First-principles data

Compound  Space group  Theory  Result
BaSr3Sb3  P213  r²SCAN+rVV10  E_form -1.2 eV per atom
LiNpSe2  R-3m  r2SCAN meta-GGA  convex hull distance ΔE_hull 12 meV atom⁻¹; crystal binding energy relative to isolated atoms 4.50 eV per atom; D_calc 6.75 g/cm^3; formation energy with SOC -1.702 eV per atom
RbFe2Te3  Cmcm  HSE06 hybrid DFT  calculated minimum direct band gap 1.45 eV; calculated SOC-corrected band gap 1.32 eV
Sc2IrGa  P4/mmm  r2SCAN meta-GGA  Drude plasma frequency 3.85 eV; √⟨v_F²⟩ 4.89 ×10⁵ m/s; λ × ρ0 17.4 ×10⁻¹⁶ Ω m²; lowest Drude plasma frequency 3.19 eV; ωp,max 4.13 eV; resistivity–mean free path product along the best axis 14.5 ×10⁻¹⁶ Ω m²
Pb2AsI  R-3m  r²SCAN+rVV10  interband part of Im ε(ω) at a photon energy of 3 eV 34; interband part of Im ε(ω) at a photon energy of 5 eV 4.4
La2Pd3GaSn4  P-4m2  r2SCAN meta-GGA  lanthanum 5d occupation number per atom 2.1; occupied La 5d band center relative to the Fermi level -2.28 eV; lanthanum 4f occupation number per atom 0.2; occupied La 4f band center relative to the Fermi level -1.58 eV; palladium 4d occupation number per atom 9.3; occupied Pd 4d band center relative to the Fermi level -3.44 eV
InBF4  Pnma  r2SCAN meta-GGA  electron effective mass along the b axis 0.67 m0; electron effective mass me* along the c direction 0.73 m0; electron effective mass along a 1.0 m0
Sr4PbPt4O11  P-1  r²SCAN shifted to the HSE06 gap  n(0) 2.50; ion-clamped dielectric constant 6.23; index of refraction at 589 nm 2.77; static electronic birefringence 0.048; optical anisotropy Δn (589 nm) 0.074; direct absorption onset at α = 1 μm⁻¹ 2.22 eV
LaHgGe  C2/m  r2SCAN meta-GGA  reflectivity for light of wavelength 450 nm 45 %; reflectivity for light of wavelength 550 nm 44 %; reflectivity for light of wavelength 633 nm 45 %; reflectivity for light of wavelength 650 nm 45 %
Ni2HfGe  Cmcm  r2SCAN meta-GGA  interband part of Im ε(ω) at a photon energy of 3 eV 14; interband part of Im ε(ω) at a photon energy of 5 eV 8.5
MgMnGa4Se8  P-4  HSE06 hybrid DFT  calculated minimum direct band gap 2.84 eV
Fe5Ni  P4/mmm  r2SCAN meta-GGA  interband part of Im ε(ω) at a photon energy of 3 eV 14; interband part of Im ε(ω) at a photon energy of 5 eV 5.8
MoNi2Rh  I-4m2  r2SCAN meta-GGA  molybdenum electric field gradient (Vzz) -0.09 ×10²¹ V/m²; η of the EFG at Mo 0.00; modulus of the molybdenum nuclear quadrupole coupling e²Qq/h 0.049 MHz; highest ν_NQR(Mo) 0.015 MHz; rhodium electric field gradient (Vzz) -0.05 ×10²¹ V/m²; η of the EFG at Rh 0.00
Ag7CrF12  R-3  r²SCAN+U  Ag 4d PDOS at EF (states/eV/Ag atom) 0.47; Cr 3d PDOS at EF (states/eV/Cr atom) 0.31; F 2p PDOS at EF (states/eV/F atom) 0.15
YInBr4  C2/m  r²SCAN+rVV10  calculated minimum direct band gap 2.37 eV
Tl3Sm2HoTe6  C2/m  r²SCAN+rVV10 shifted to the HSE06 gap  refractive index along the b axis at 589 nm 3.55; n (E ∥ a, λ = 589 nm) 3.55; refractive index along c* at a wavelength of 589 nm 3.59